DFT results

Formula; Space group; Case; Functional; Remark; Result
ZrTiPdPtSi2; I212121; -; HSE06; -; "ω_max(Γ) of the simulation cell 355.1 cm⁻¹; E_mix (ref. ZrTiPt2Si2 and ZrTiPd2Si2, both P-4m2) 0.676 meV atom⁻¹"
Ta6NiPt3; Amm2, no. 38; -0.75% biaxial strain in the (100) plane; EAM (force field); -; "E_strained − E_unstrained 1.612 meV atom⁻¹; mean in-plane stress (negative in compression) -2.064 GPa"
Y4FeRuNi2; I4/mmm, no. 139; -2.25% biaxial strain in the (110) plane, other dimensions held; r²SCAN; without LO-TO splitting; highest optical phonon frequency at Γ 232 cm⁻¹
Cs2AgTaSe4; Fddd, no. 70; -; sX-LDA; -; theoretical band gap 2.61 eV
Sn2Ge3C; Cm, no. 8; -; PBEsol; without LO-TO splitting; highest optical phonon frequency at Γ 605 cm⁻¹
ZrNbV4; F-43m, no. 216; -0.5% uniaxial strain along [111]; PBEsol; -; lowest zone-center optical phonon frequency (negative if imaginary) 172.2 cm⁻¹
Co7In; Fm-3m, no. 225; on the lattice of Rh7In; PBEsol; -; "mean density of states in a window of roughly ±0.2 eV centred on EF 1.846 states/eV per atom; spin polarisation in the vicinity of the Fermi level -82.61 %; largest local spin magnetic moment μ_spin 1.926 Bohr magnetons"
Rb2PdO2; Cmc21, no. 36; on the lattice of K2PdO2; r²SCAN; -; lowest zone-center optical phonon frequency (negative if imaginary) 19.41 cm⁻¹
TiSi3C4; Amm2, no. 38; +1% biaxial strain in the (001) plane; PBEsol; -; "lowest zone-center optical phonon frequency (negative if imaginary) 189.8 cm⁻¹; isotropic average of the lattice thermal conductivity tensor at 300 K 119.3 W/mK; Tr(κL)/3 at 300 K with zero isotopic mass variance 131.8 W/mK"
Sc7Ti; P-6m2, no. 187; -; LDA; -; formation energy from the elements 0.04 eV/atom
Sn3S2Se4; P-3m1, no. 164; +3% biaxial strain in the (0001) plane; r2SCAN+D3(BJ); -; "E_strained − E_unstrained 18.17 meV atom⁻¹; mean in-plane stress (negative in compression) 3.672 GPa"
ordered Hf0.25Zr0.25Ti0.5Si; Pm, no. 6; -; r²SCAN; -; "length of lattice vector a 5.148 angstrom; lattice parameter b 3.707 angstrom; unit cell dimension c 6.719 angstrom; crystal density 6.187 g cm⁻³; mean distance to the closest neighbouring atom 2.528 angstrom; angle between the a and c axes of the conventional cell 90.14 °"